r2SCAN+rVV10 predicts that the band of the antisymmetric Hf-N stretch of N bonded to two C and Hf (mixed with the rock of CH3 bonded to N; symmetric N-C stretch of CH3 bonded to N; one mode per cell) at the reacting site after the step La-O-H* + Hf(NMe2)4 → La-O-Hf(NMe2)3* + HNMe2 (earlier: LaCp3 binds at O-H and loses Cp as CpH, then H2O replaces the grafted group's Cp with OH, releasing CpH (twice)) on Q³ α-cristobalite SiO2(101) surface (4.9 SiOH nm⁻²) (cell area 1.6 nm²) (remark: not checked against measurements; other bonds also changed, which the equation doesn't show; the product may have lower forms) has an infrared band strength per cell for out-of-plane polarisation of 0.6 km/mol.